First-principles data

With PBEsol, we obtain for a neutral copper vacancy defect (6-fold site) in CuFeSe<sub>2</sub> (P-42m) (32-atom cell) a mean outward shift of the defect site's first shell of neighbours of -0.022 Å and a largest shift of a host atom of 0.062 Å.

With HSE06, we obtain for Y<sub>4</sub>InSe<sub>2</sub>S (I4/mmm) a volume of 25 Å³ per atom.

With r²SCAN, we obtain for FrNa<sub>2</sub>P(100) (Pmmn) (9.9 Å film) an ionization potential of 2.8 eV.

With r²SCAN+rVV10, we obtain for neutral oxygen in an interstitial position in ordered ScTe<sub>0.25</sub>Se<sub>0.75</sub> (Pmmm) (32-atom cell, from the pure elements) a defect formation energy of -4.3 eV.

With evGW@r²SCAN, we obtain for hexagonal InGaO3 (P63/mmc) a calculated widest gap near the Fermi level of 3.812 eV and a calculated gap between filled and empty levels of 3.812 eV. Measurements on InGaO3 (β-Ga2O3 type, C2/m) find a band gap of 3.3 eV (approximate).

Calculations on Ba<sub>2</sub>GeO<sub>2</sub>S<sub>2</sub> (P2<sub>1</sub>/m) with HSE06 yield an energy of formation of -2.1 eV per atom.

With MACE-MPA-0+D3(BJ) (machine-learned potential), we obtain for In<sub>2</sub>SnO<sub>5</sub>(001) (Cmcm) (15.7 Å film) a surface energy of 1.3 J/m².

Calculations on aluminum incorporated on the silicon sublattice (site 4 of 9) in ordered Ge<sub>2.5</sub>Si<sub>4.5</sub>C (Pm) (1 in 18) with SCAN yield a calculated gap between filled and empty levels of 0.000 eV.